Computed values

β-Si<sub>3</sub>N<sub>4</sub>(0001) slab with 6.0 F atoms and 6.0 NH groups per nm², one impact of a neutral 25 eV Ar atom, normal incidence, impact parameter 0.15 Å to H (0.7 Å above the top) and 0.52 Å to N (0.2 Å below the top), slab at 0 K, at the instant of peak force on the projectile by RPBE on r²SCAN geometries (remark: not checked against measurements; one trajectory, not a mean) → potential energy (relative to the slab at rest and the projectile far away) 12.14 eV
initially adsorbate-free p(2×2) asymmetric-dimer Si(100) slab with F added at an areal density of 13.5 nm⁻², one impact of a neutral 25 eV Cl atom, incident normal to the surface, aimed at a point 0.1 Å from the highest Si atom, on a line 1.30 Å from F 0.8 Å above the top and 1.50 Å from F 0.6 Å above the top, slab at 0 K, at the time of maximum force acting on the projectile by r²SCAN+rVV10 on r²SCAN geometries (remark: not checked against measurements; one trajectory, not a mean) → potential energy (relative to the slab at rest and the projectile far away) 12.93 eV
MgO(100) surface without adsorbates, one impact of a neutral 25 eV Ar atom, incident along the normal, aimed at a point 0.1 Å from the middle of the widest gap between the top atoms, on a line that passes 1.40 Å from O at the top and 1.45 Å from Mg at the top, slab at 0 K, at the moment of the greatest force on the projectile by r²SCAN+rVV10 on r²SCAN geometries (remark: not checked against measurements; one trajectory, not a mean) → potential energy (relative to the slab at rest and the projectile far away) 11.45 eV
hydroxylated monoclinic HfO2(-111), with 2.3 terminal OH and 2.3 bridging OH per nm², one impact of a neutral 25 eV Ar atom, incident along the normal, on a line that passes 0.89 Å from O 1.8 Å below the top and 1.97 Å from O 1.3 Å below the top, slab at 0 K, at the moment of the greatest force on the projectile by HSE06 on r²SCAN geometries (remark: not checked against measurements; one trajectory, not a mean) → potential energy (relative to the slab at rest and the projectile far away) 13.24 eV
a-SiO<sub>2</sub> with 2.1 OSiMe3 nm⁻² and 2.1 OH nm⁻², one impact of a neutral 50 eV Ar atom, normal incidence, impact parameter 1.65 Å to H (1.5 Å above the top) and 0.92 Å to O (1.2 Å below the top), slab at 0 K, at the instant of peak force on the projectile by r2SCAN (remark: not checked against measurements; one trajectory, not a mean; a learned potential made the glass) → potential energy (relative to the slab at rest and the projectile far away) 11.69 eV
TiN(100) surface without adsorbates, one impact of a neutral 25 eV Cl atom, incident along the normal, aimed at a point 0.1 Å from the highest Ti atom, on a line that passes 0.10 Å from Ti 0.2 Å below the top and 0.10 Å from N 2.2 Å below the top, slab at 0 K, at the moment of the greatest force on the projectile by r²SCAN+rVV10 on r²SCAN geometries (remark: not checked against measurements; one trajectory, not a mean) → potential energy (relative to the slab at rest and the projectile far away) 16.26 eV